formula	space group	system	method	density of states within about 0.2 eV of the Fermi level [states/eV per atom]	energy relative to the unstrained cell [meV/atom]	uniaxial stress, positive in tension [GPa]
PdSn	Pnma	+1.5% uniaxial strain along [100], other dimensions held	GGA-PBEsol	0.244	2.096	2.399